compound & case & theory & remark & frozen-atom removal energy (to take neutral SiH far away with every atom frozen) [eV] \\
\hline
hydrogen-terminated silicon (110) surface with one H on each topmost atom & recoil ejection of SiH from the surface, COM kick to SiH along the outward normal, 3 Si-Si bonds to slab, group's Si at depth 1.22 Å from topmost atom, A_cell = 1.25 nm², T = 0 K & HSE06 on r2SCAN geometries & the same calculation in r2SCAN missed its lab check on differences between elements' cohesive energies & 7.37 \\